Simulation summary

[r²SCAN+rVV10] clean GaAs(110), surface As atom (bonded to 3 Ga, and to Mg of the adsorbate; 0.2 Å below the adsorbate-free surface's top heavy atom) beside intact adsorbed MgCp2, coverage 0.74 × 10¹⁴ cm⁻² (remark: partly dissociated, with a bond stretched by over 18%): shortest bond length As-Ga = 2.41 Å, longest bond length As-Ga = 2.44 Å, bond length As-Mg (to the adsorbate) = 2.60 Å